Computed values

At the transition-state theory with Eckart tunneling on CCSD(T)//ωB97X-D3(BJ) level, the homogeneous gas reaction in which TiHBr3 and SiH4 swap ligands to yield TiH2Br2 and SiH3Br (remark: not checked against measurements; its basis overbinds saddles with such heavy atoms, so the barrier is probably too low) shows a log₁₀ of the second-order rate constant (cm³ molecule⁻¹ s⁻¹) in the infinite-pressure limit at 100 °C of -26.6, a log₁₀ of the second-order rate constant (cm³ molecule⁻¹ s⁻¹) in the infinite-pressure limit at 200 °C of -23.7, a log₁₀ of the second-order rate constant (cm³ molecule⁻¹ s⁻¹) in the infinite-pressure limit at 300 °C of -21.8 and a log₁₀ of the second-order rate constant (cm³ molecule⁻¹ s⁻¹) in the infinite-pressure limit at 400 °C of -20.4.
At the PBEsol ΔSCF on r2SCAN+rVV10 geometries level, a surface Cu atom (bonded to 7 Cu, and to N of the adsorbate; 0.1 Å above the adsorbate-free surface's top heavy atom; one of 2 alike) beside the adsorbed product of the step NH3 → NH2* + H* (NH3 dissociates at a bond to H) on adsorbate-free Cu (110) facet (adsorption density 0.93 nm⁻²) (remark: the product may have lower forms) shows a Cu 2p3/2 binding energy (referenced to the Fermi level, calibrated to one measured line) of 932.33 eV and an E_B(Cu 2p3/2) − E_B(substrate Cu 2p3/2) of -0.48 eV.
At the r2SCAN on HSE06 geometries level, a pair made of the C self-interstitial and vanadium on the Si site in 4H-SiC (P63mc) (4H polytype, charge +1, spin 1, on the quasi-cubic site of Si, about C3v symmetry, nucleus: V with 5 C at 1.75 to 2.24 Å and 3 Si at 2.58 Å, part of the defect and with the most spin) (remark: not checked against measurements; the ground state is unsure) shows a quadrupole coupling constant e²qQ/h for ⁵¹V of 7.85 MHz.
At the level of a mean-field microkinetic model on optB88-vdW//rev-vdW-DF2 (worse than guessing on published processes), thermal ALD of Ni on Ni(111) from Ni(iPr-dad)2, then chd (doses: 10 Pa for 2 s then 100 Pa for 10 s, with 5 s purges, chd: 1,3-cyclohexadiene, iPr-dad: 1,4-diisopropyl-1,4-diazabutadiene) (remark: this model missed its lab check; the model has no sink for the precursor's carbon, so any that stays limits growth; no growth of Ni, with solid C favoured; that may be false, as this functional puts deposition too far uphill) shows a net Ni atom uptake per ALD cycle at 100 °C of 0.00 atoms/nm², a net Ni atom uptake per ALD cycle at 200 °C of 0.00 atoms/nm² and a net Ni atom uptake per ALD cycle at 400 °C of 0.15 atoms/nm².
At the HSE06-D3(BJ)//r2SCAN+rVV10 level, the etch step (*Ge)2(*GeH)Ge(OH) + HF(g) + HF(g) → (*Ge)2GeF(OH) + *GeH2 + HF(g) (HF breaking the Ge-Ge dimer bond, with a second HF as the proton's relay) on (100)-oriented germanium (2×1 surface, 1 OH + 1 H on each dimer, all OH on one side of the dimer row) (Ge site (starting bonds O 1.80, Ge 2.44, Ge 2.45, Ge 2.51 Å) whose 2.51 Å bond is broken, cell area 1.28 nm²) (remark: not checked against measurements) shows a total binding energy of the two coadsorbed reactants relative to the free molecules and surface (negative if bound) of -1.55 eV, a reaction energy from separated reactants to separated products of -0.38 eV, an energy of reaction from infinitely separated reactants to surface-bound products prior to desorption of -0.73 eV and a desorption energy of the gas-phase product of 0.35 eV.
At the optB88-vdW//rev-vdW-DF2 level, the reaction Rh(acac)(cod)* → Rh(acac)* + cod* on Rh(111) precovered with 5.1 O per nm² (1.57 nm² cell, acac: acetylacetonate, cod: 1,5-cyclooctadiene) (remark: the same calculation in rev-vdW-DF2 missed its lab check on clean surfaces' barriers; the barrier may be far too high, as the path may not begin at the reactant's lowest pose; only an estimate, as no saddle converged) shows an activation energy from the adsorbed reactant of 1.92 eV.
According to PBEsol on rescaled r2SCAN geometries, the W-F pair (W on Mo's site and F off-centre on a vacant Mo site) in Mo (Im-3m) (108-site supercell, 3.80 Å apart, on lattice sites 4.46 Å apart, sharing 2 host neighbours, F beside 5 Mo) (remark: the same calculation in r2SCAN missed its lab check on indium's pairs in Cu and Ag; may include binding to the vacancy beside F) has a binding energy E_b (positive values indicate an attractive interaction) of -0.005 eV.
At the HSE level, Fe on the Zn site in Zn4SeS3 (P-43m) (alloy with an ordered atomic arrangement) shows a nearest-neighbour distance d_NN of Fe (neighbour: S), charge +1 of 2.30 Å, a displacement of Fe from the lattice site in charge state +1 of 0.02 Å, a nearest-neighbour distance d_NN of Fe (neighbour: S), charge 0 of 2.36 Å and a displacement of Fe from the lattice site in charge state 0 of 0.04 Å.
At the GGA-PBEsol level, diffusion of the pair of substitutional Mg and a vacancy on Ni sites along the Σ5 (310)[001] symmetric tilt grain boundary in CsCl-type NiAl (remark: not checked against measurements) shows a defect segregation energy, E_seg, from the NiAl bulk to the boundary (negative for attraction) of -2.14 eV.
At the r²SCAN level, interstitial Si near the interface of HfO2/SiO2 on Si(001) (2.6 Å into the amorphous SiO2 from interface 1, the upper (001) face of Si against SiO2, bonded to 2 O at charge +2, bonded to 1 O + 2 Si at charge -2) (remark: one site in one model; includes a wider rearrangement of the stack; the defect moves or rebonds away from this site; its depth differs with its charge; the same calculation in HSE06 missed its lab check) shows a U_eff (q = +1) of -0.33 eV.
At the r2SCAN+rVV10 level, a surface O atom (bonded to 3 Hf, and to Ga of the adsorbate; 0.3 Å below the adsorbate-free surface's top heavy atom) beside the adsorbed product of the step GaEt3 → GaEt2* + Et* on clean m-HfO2(-111) (adsorption density 0.76 nm⁻²) (remark: the product may have lower forms) shows a minimum O–Hf bond length of 2.16 Å, a longest O-Hf bond distance of 2.39 Å and an O–Ga bond length to the adsorbate of 2.10 Å.
At the r2SCAN with a full core hole level, an O atom (neighbours Ga at 1.83 Å (which has 4 O), Ga at 1.85 Å (4 O), Ga at 1.85 Å (4 O)) in amorphous Ga2O3 (defect-free, quenched sample 8, 1 eV broadening, energy scale calibrated to ZnO's measured peak) (remark: not checked against measurements; a learned potential made the glass) shows a maximum cross-section σ_max of the 1st of 2 O K-edge absorption peaks of 1.30 Mb and an oxygen K-edge photoabsorption cross section at peak 2 of 2 of 1.13 Mb.
At the harmonic transition-state theory on r2SCAN+rVV10//rev-vdW-DF2 level, the reaction Ti(C6H6)2* → Ti(cyclo[CCHCHCHCHCH])(C6H6)* + H* on Si-terminated C54-TiSi2(111) precovered with 3.9 N(CH3)2 per nm² (cell cross-section 1.82 nm^2) (remark: the same calculation in rev-vdW-DF2 missed its lab check on clean surfaces' barriers; the surface itself rearranges; the layer rearranges into a higher form than its reference, and a lower one may exist; the search may have missed a lower arrangement of the layer; may be too fast, as any rise to the separated fragments isn't counted) shows a log10(k_f/s⁻¹) at 200 °C of -7.9, a log10(k_f/s⁻¹) at 300 °C of -4.6, a log10(k_f/s⁻¹) at 400 °C of -2.4 and a log10 of the reactive sticking coefficient at 300 °C, neglecting site blocking by the layer of -16.5.
At the r²SCAN level, a pair made of Sn at a substitutional site and N at a substitutional site in diamond (C) (charge -1, Cs symmetry, atom: the defect's N, with 2 C and 1 Sn as neighbours) shows an Einstein frequency along the stiffest axis (all other atoms fixed) of 1271 cm^-1, an Einstein-oscillator wavenumber ν̃_E for one atom vibrating along its second-stiffest axis in an otherwise rigid lattice of 1057 cm^-1 and an Einstein wavenumber along the softest principal axis (all other atoms fixed) of 571 cm^-1.
According to HSE06 on r2SCAN geometries, a Ga atom (bonded to 4 O; 2.70 Å from the defect) at interstitial H (charge -1; as a hydroxyl; nearest metals Ga at 2.5 Å, Zn at 2.5 Å, Zn at 2.5 Å, Zn at 2.6 Å and Ga at 2.7 Å) in amorphous Ga-Zn oxide (Ga:Zn = 2:1) (remark: such values missed their lab check; a learned potential made the glass; metals trap two of the electrons; includes a lasting rearrangement of the glass) has a ⁷¹Ga QCC (C_Q) of 10.5 MHz.
According to transition-state theory on RPBE-D3(0) on r2SCAN+rVV10 geometries, one Br atom on free-standing pristine monolayer 1H-MoS2 (remark: not checked against measurements; bonds of the sheet break open; new bonds form within the sheet; the top may be in a higher spin state; the atom probably desorbs more easily than it passes; rough, by a factor of ten or more; no tunnelling) has a log₁₀ of the rate in s⁻¹ of crossing the membrane's permeation barrier from the landing site (T = 25 °C) of -139.0 and a log₁₀ of the rate in s⁻¹ of crossing the membrane's permeation barrier from the landing site (T = 400 °C) of -55.3.